First-principles data

HSE06 on r2SCAN+rVV10 geometries gives tetragonal (P42/nmc) Hf₀.₅Zr₀.₅O₂ co-doped with 12.5 at.% Sc and 12.5 at.% Nb (cation basis) (zero stress, one Hf₁₂Zr₁₂Sc₄Nb₄O₆₄ special quasirandom structure (SQS)) (remark: the same calculation in r2SCAN+rVV10 missed its lab check) a ΔE vs. Pca2_1 of 38.0 meV per formula unit.